Ta4NbW (C2/m) (-0.8% biaxial strain in the (010) plane) was studied in r²SCAN, where its V/N equals 17.5 Å3/atom.